Calculated properties

substrate-free ZrO₂ film with a thickness of 6 cation layers, cut parallel to the (101) plane of the polar Pca21 crystal, polarization along c, per 37 Å² cell: 3 H₂O on each side, 1 H⁺ removed from the positive side and added to the negative side | r²SCAN+rVV10 (remark: not checked against measurements; the bare film is only metastable; sensitive to the arrangement of H) | ionization energy shift with respect to the bare film (referenced to the bulk band edge, average of both faces): -0.96 eV
SnF4(001), ligand transfer F* + Hhfac → hfac* + HF, which hands hfac to a top Sn atom (originally bonded to 6 F), 1.65 nm² cell | HSE06-D3(BJ)//r²SCAN+rVV10 (remark: not checked against measurements) | most strongly bound state energy found, relative to the isolated reactants: -0.42 eV | ΔE (most strongly bound state found → separated products): 0.59 eV
the gas-phase protolysis Ni(CH2CHCH2)Cp + HBr → NiCpBr + CH3CHCH2 | r²SCAN-D4//ωB97X-D3(BJ) (remark: the same calculation in ωB97M-V missed its lab check on transition metals' reaction enthalpies) | H(products) − H(reactants) at 298 K: -49.9 kJ mol⁻¹
bare MgO(100), Cl atom (bonded to Ta) of intact adsorbed TaCl5, coverage 0.71 per nm² | PBEsol ΔSCF on r²SCAN+rVV10 geometries (remark: its lab check passed, but had no case like this; a bond of the surface opens) | Cl 2p3/2 BE (vs. E_vac of the adsorbate-free surface, one-point calibration to experiment): 202.93 eV
vacancy on the P site near the interface of Al₂O₃ and In-terminated InP (001), 1.9 Å into the InP from interface 2, the lower cation-terminated (001) face of InP against Al2O3, at a site bonded to 4 In, Fermi level at the VBM of InP, against black P | HSE (remark: one site in one model; the defect moves or rebonds away from this site; includes a wider rearrangement of the stack; not checked against measurements) | formation energy of the defect with charge q = +3: -1.94 eV | formation energy of the defect with charge q = +2: -0.82 eV | formation energy of the defect with charge q = +1: 0.15 eV
a parallel bilayer of CdI2-type ZnBr2 on SnS2 midway between AbC AbC and AbC BcA stacking, sites lettered from the bottom, anions in capitals, strained to a common lattice | DFT-LDA (remark: not checked against measurements) | stacking energy relative to AbC AbC: 16.52 meV per unit cell | d_int (distance between the layers' facing atomic planes): 3.157 Å | electrostatic potential step Δφ across the slab (vacuum above minus below): 119.2 mV
wurtzite GaN in P63mc, B on Ga's site next to Ca on Ga's site, charge 0, spin 1/2, about Cs symmetry, nucleus: Ga with 4 N at 1.92 to 2.02 Å, 5.25 Å from the atom with the most spin, mean of 2 alike | DD-PBE0 on HSE06 geometries (remark: the isotropic part lacks core polarization) | ⁶⁹Ga isotropic hyperfine coupling: -9.11 MHz | b(⁶⁹Ga) (axial hf term, A∥ = a + 2b): 0.71 MHz
surface reaction MoO₂I_ads → MoOI_ads + O_ads on single-crystal Mo(111) | RPBE//rev-vdW-DF2 (remark: a pose with a barely broken bond is lower) | ETS − EIS, with the adsorbed reactant as initial state: 0.51 eV
2H-MoSe2 in P63/mmc, interstitial Au | r²SCAN+rVV10 (remark: this charge state isn't settled) | Bader charge on Au for defect charge state q = -1: -0.04 e
cubic OsAl in #221, Zr_{Os} | optB86b-vdW on r²SCAN geometries (remark: not checked against measurements) | solution energy of Zr relative to bulk Zr and bulk Os: 0.15 eV
amorphous gallium zinc oxide with an atomic Ga:Zn ratio of 5:1, O atom (bonded to 3 Ga; 2.49 Å from the defect) at an O vacancy holding two H (charge 0; as two H on metals; the missing O was bonded to 3 Ga; nearest metals Ga at 1.7 Å, Ga at 1.9 Å, Ga at 2.0 Å, Ga at 3.2 Å and Zn at 3.2 Å) | HSE06 on r²SCAN geometries (remark: such values missed their lab check; a learned potential made the glass; includes a lasting rearrangement of the glass) | ¹⁷O quadrupole coupling constant (C_Q): 5.61 MHz
6-cation-layer rutile (P42/mnm) GeO₂(110) slab in vacuum, 2×1 surface cell, no adsorbates | r²SCAN+rVV10 (remark: not checked against measurements) | cation Bader charge averaged over cation layer 1 on both sides (layer 1 = outermost): 2.51 e | cation Bader charge averaged over cation layer 2 on both sides (layer 1 = outermost): 2.59 e | cation Bader charge averaged over cation layer 3 on both sides (layer 1 = outermost): 2.59 e
diamond-cubic Ge in Fd-3m, As on Ge's site next to Bi on Ge's site, net spin 0 μB at charge +2 and 1 μB at charge +1 | HISS (remark: one charge is never the lowest (negative U); the pair isn't bound at some charges; from an extrapolated curve; such barriers missed their lab check, and real ones can be far lower) | classical thermal barrier for electron capture from the 1D configuration-coordinate model, starting charge state +2: 0.39 eV | Marcus-theory energy barrier to electron capture, initial charge +2: 0.16 eV | Marcus-theory energy barrier to hole capture, initial charge +1: 0.36 eV
m-hafnium oxide, Liᵢ–La_{Hf} complex, charge +1, spin 1/2, about C1 symmetry, nucleus: O with 3 Hf at 2.03 to 2.13 Å, 2.74 Å from the atom with the most spin | HSE (remark: the sign means little, as η is near 1) | e²qQ/h for ¹⁷O: 0.74 MHz | asymmetry parameter of the electric-field-gradient (EFG) tensor: 0.94
cubic Y2O3 in Ia-3, Al on Y's site next to Al on Y's site, charge +1, spin 1/2, on the Y site with 6 O at a mean 2.28 Å and the Y site with 6 O at a mean 2.28 Å, about C1 symmetry, nucleus: Y with 6 O at 2.21 to 2.50 Å, 2.5 Å from the atom with the most spin, mean of 2 alike | r²SCAN on HSE06 geometries (remark: a lower, rearranged state exists; the isotropic part lacks core polarization) | ⁸⁹Y isotropic hyperfine coupling constant: 5.11 MHz | Y-89 axial HFCC b (A∥ = a_iso + 2b): 0.27 MHz
one cesium atom on an unsupported 1T-PtSe₂ monolayer with two selenium vacancies, one on each side, at the closest possible distance | RPBE on r²SCAN+rVV10 geometries (remark: not checked against measurements) | through-sheet diffusion barrier from where the atom lands: 3.78 eV
thermal ALD of CoSi2 on Si-terminated CoSi2(111) from Co(EtCp)2, then SiH2I2, doses: 10 Pa for 2 s then 100 Pa for 10 s, with 5 s purges | a mean-field microkinetic model on optB88-vdW//rev-vdW-DF2 (worse than guessing on published processes) (remark: this model missed its lab check; growth from the precursor alone may be false; the model has no sink for the precursor's carbon, so any that stays limits growth; no growth of CoSi2, with solid C favoured; that may be false, as this functional puts deposition too far uphill) | net per-cycle Co growth at 200 °C: 0.00 atoms/nm² | net per-cycle Si growth at 200 °C: 0.00 atoms/nm²
low-density non-crystalline InGaZnO₄ (mass density 5.24 g/cm³), metal with a share of the trapped electrons at interstitial H (charge -1; with two electrons trapped on metals) | r²SCAN (remark: such values missed their lab check; a learned potential made the glass; some sites may ionize in a larger cell; most sites include a lasting rearrangement of the glass; most sites are probably less stable than at charge +1) | mean absolute ⁶⁷Zn quadrupolar coupling constant C_Q over 5 sites where that atom is Zn: 24.8 MHz | ⁶⁷Zn NMR quadrupolar coupling magnitude abs(C_Q), lowest of 5 Zn sites: 11.6 MHz | largest absolute ⁶⁷Zn quadrupole coupling constant C_Q among 5 sites occupied by Zn: 41.4 MHz | SD (1σ) of abs(C_Q) for ⁶⁷Zn over 5 Zn sites: 11.2 MHz
polar orthorhombic (Pca21) Hf0.5Zr0.5O2 with Al on 6.25% of the cation sites and F on 3.12% of the anion sites, stress-free, one quasi-random Hf15Zr15Al2O62F2 cell, uniform polarization reversal through the tetragonal structure | HSE06 on r²SCAN+rVV10 geometries (remark: not checked against measurements; the tetragonal structure is distorted) | polarization switching barrier: 56.3 meV per formula unit
N_2O≡Si• dangling bond with added Br, near the Si₄O₅N₂/Si(001) interface, z = 4.1 Å into amorphous Si₄O₅N₂, with z = 0 at interface 1 | HISS (remark: one site in one model; the site was built around H, so may be tight; a lower structure may be missing; not checked against measurements) | binding energy Eb referenced to an isolated Br atom, positive for a bound state, with the defect charge unchanged at 0: 1.39 eV | Br binding energy with respect to the isolated atom, Fermi energy at the valence-band edge of Si (positive if binding is favourable): 1.34 eV | bromine binding energy referenced to the free atom for a Fermi level in the middle of the silicon band gap (positive when bound): 1.39 eV | Br detachment energy to a free atom (electron chemical potential at the Si conduction band bottom, positive if bound): 1.39 eV
amorphous SiOCN with 11% H (modelled as Si40O40N18C10H14), reaction Si-C + H2S → Si-SH + H-C of one molecule with one Si-C bond, at one 1.98 Å bond picked for a low transition state and for a low product, with the attacked Si bonded to 2 O, 1 N and 1 C, and the leaving C to 2 H and 2 Si at angles of 97°, 109° and 140° to the bond | rev-vdW-DF2 on r²SCAN+rVV10 geometries (remark: barely checked against measurements; the glass is a bond-switching model; probably about 0.2 eV too low, to judge by coupled cluster on molecules) | activation energy relative to the molecule's lowest-energy state next to the bond: 1.06 eV
hydroxylated anatase TiO₂(001) at a terminal OH coverage of 4.7 nm⁻², O atom (in C4H9O; bonded to C, and to Ti of the surface; accepting an H bond from O) of the adsorbed product of the step OH* + tBuOH → OtBu* + H2O, θ = 0.78 nm⁻² | PBEsol ΔSCF on r²SCAN+rVV10 geometries (remark: the real surface's full reconstruction is left out; the product may have lower forms) | O 1s BE (vs. E_vac of the adsorbate-free surface, one-point calibration to experiment): 536.66 eV | O 1s CLS relative to the substrate component: 0.97 eV
hydrogen interstitial defect in a-Sn-Zn-O, Sn/Zn = 2/1 | HISS (remark: a learned potential made the glass; not checked against measurements; in r2SCAN it would probably ionise first at most sites; a larger cell would probably lower r2SCAN's barrier at some sites) | standard deviation over sites of the lowest single-hop migration barrier for H moving between metal atoms, charge state -1: 0.42 eV
reaction 4/3 ScSi(s) + SiCl4(g) → 4/3 ScCl3(s) + 7/3 Si(s) | rev-vdW-DF2 (remark: not checked against measurements) | reaction energy (electronic): -3.74 eV | Gibbs free energy of reaction at 200 °C and 1 bar partial pressure of each gas: -2.86 eV | Gibbs free energy of reaction at 300 °C and 1 bar partial pressure of each gas: -2.69 eV | Gibbs free energy of reaction at 400 °C and 1 bar partial pressure of each gas: -2.53 eV